The (001) face of zirconium pyrophosphate in Pnnm (10.9 Å thin film) was studied in r2SCAN meta-GGA, where its conduction band minimum below the vacuum level equals 5.15 eV.
Within BEEF-vdW, Nb8Pd in I4/mmm is found to have an electronic density of states near the Fermi level (within about 0.4 eV) of 0.986 states/eV per atom.
Within r2SCAN meta-GGA, oxygen-site nitrogen (5-fold site) in Ba3NiGe2O8 in P-3m1 (1 of 16 replaced) is found to have a total magnetic moment per cell of 5 μ_B and a maximum spin magnetic moment on a single atom of 1.762 μ_B.
Ti4Co3Pd in R-3m was studied in r2SCAN+rVV10, where its electronic density of states near the Fermi level (within about 0.4 eV) equals 0.841 states/eV per atom, its electron spin polarization in an energy window around EF equals 12.75 % and its maximum spin magnetic moment on a single atom equals 1.502 μ_B.
Pb8Se3TeS4 in Pm was studied in GGA-PBEsol, where its strong optical absorption onset E_onset at 10 μm⁻¹ equals 1.195 eV, its reflectance at 589 nm equals 56.38 %, its index of refraction n for 589 nm light equals 5.791, its optical constant k at λ = 589 nm equals 2.642, its index of refraction n for 193 nm light equals 1.079 and its optical constant k at λ = 193 nm equals 1.510.
The (100) face of TaWN in P4/nmm (6.1 Å thin film) was studied in GGA-PBEsol, where its work function equals 3.97 eV.
The (100) surface of Rb2HOBr in P21/m (13.1 Å film) was studied in HSE06 hybrid DFT, where its computed smallest valence-to-conduction band gap at the same k-point equals 4.547 eV.
Within r2SCAN meta-GGA, the (11-20) surface of Mo2GaC in R3m (7.5 Å film) is found to have a work function of 4.00 eV.
Within r2SCAN meta-GGA, a neutral H interstitial in La2TiIr3Si4 in P-4m2 (30-atom cell) is found to have a greatest distance moved by any host atom of 0.167 Å.
Within GGA-PBEsol, MoWNi8 in P2/m is found to have a ΔHf of 0.15 eV atom⁻¹.
The (110) surface of rutile MoO2 in P42/mnm (13.9 Å film) was studied in SCAN+rVV10, where its electronic density of states near the Fermi level (within about 0.2 eV) equals 0.426 states/eV per atom.
The (110) face of ScNi2Zn in P4/mmm (6.6 Å thin film) was studied in DFT-LDA (remark: doubtful), where its electronic density of states near the Fermi level (within about 0.2 eV) equals 0.408 states/eV per atom.
Indium-site strontium in CuAl2-type AgIn2 (1 of 16 replaced) was studied in r2SCAN+SOC, where its substitution energy E_sub equals -1.36 eV.
Boron-site indium in wurtzite boron nitride (1 of 36 replaced) was studied in r2SCAN+SOC, where its substitution energy E_sub equals 9.77 eV.
Within SOGGA11-X, CsTl2NbTeSe3 in Cm is found to have a computed electronic band gap of 3.77 eV.
The (100) face of Fe3Ni2 in Pmna (8.0 Å thin film) was studied in r2SCAN meta-GGA, where its magnetic moment equals 1.97 μ_B/atom.
Within GGA-PBEsol, the (11-20) face of Mn6CN2 in P-31m (7.1 Å thin film) is found to have a work function of 3.84 eV.
Pb5STe4 in R-3m was studied in vdW-DF3-opt1, where its computed electronic band gap equals 0.61 eV.
The (110) face of V4W3Mn in P4/mmm (4.2 Å thin film) was studied in PET-OMat-S (machine-learned potential), where its surface energy γ equals 2.77 J/m2.
Within r2SCAN meta-GGA, Pd3Se2 in Cmcm is found to have a cell parameter a of 3.594 Å, a lattice parameter b of 12.27 Å and a length of lattice vector c of 7.815 Å.
The (110) face of Sc4Ru3Si in P4/mmm (6.9 Å thin film) was studied in GGA-PBEsol, where its computed electronic band gap equals 0.00 eV.
Within r2SCAN meta-GGA, YZrHCl in R3m is found to have a cell parameter a of 3.537 Å and a length of lattice vector c of 22.16 Å.
A neutral scandium vacancy in Mg9LaSc2 in C2/m (36 atoms per supercell) was studied in BEEF-vdW, where its electronic density of states near the Fermi level (within about 0.4 eV) equals 0.876 states/eV per atom.
Within HSE06 hybrid DFT, strontium-site lutetium in scheelite strontium tungstate (25% Lu doping) (remark: doubtful: differences from other cells or methods may come from unequal k-meshes, smearings or other settings) is found to have a maximum spin magnetic moment on a single atom of 0.408 μ_B.
Within TM, Al5P4As in Cm is found to have a computed smallest valence-to-conduction band gap at the same k-point of 1.807 eV.
Zinc-site mercury in La4Pt3Zn in Pmm2 (1 of 4 replaced) was studied in r2SCAN+SOC, where its electronic density of states near the Fermi level (within about 0.4 eV) equals 0.745 states/eV per atom.
Within HSE06 hybrid DFT, the (10-10) face of manganese monogermanide in P6/mmm (7.2 Å thin film) is found to have a magnetic moment of 1.67 μ_B/atom.
The (001) face of CdSnGe2O6 in C2/c (10.5 Å thin film) was studied in HSE06 hybrid DFT (remark: doubtful: it includes the strain energy of another functional's geometry), where its surface energy γ equals 0.42 J/m2.
Within BEEF-vdW, a neutral hydrogen interstitial defect in YIr4Ge6 in I-42m (33-atom host supercell, chemical potentials taken from the elemental phases) (remark: doubtful: it includes the strain energy of another functional's geometry) is found to have an E_form of 1.14 eV.
Within r2SCAN+SOC, the (101) face of La3V2N6 in I4/mmm (7.6 Å thin film) is found to have an electronic density of states near the Fermi level (within about 0.2 eV) of 0.239 states/eV per atom.
Within r2SCAN meta-GGA, selenium-site phosphorus in La4Te2SeS in P2/m (1 of 4 replaced) (remark: doubtful: the average over energy may be far from the value at the Fermi level itself, and can even change the other way) is found to have an electronic density of states near the Fermi level (within about 0.4 eV) of 0.473 states/eV per atom.
Within PBEsol+DMFT, the (001) face of MgMnF4 in C2/c (5.5 Å thin film) is found to have a largest persistent d-electron local moment in the paramagnet of 4.929 μ_B and a largest unscreened (instantaneous) d-shell local moment of 4.936 μ_B.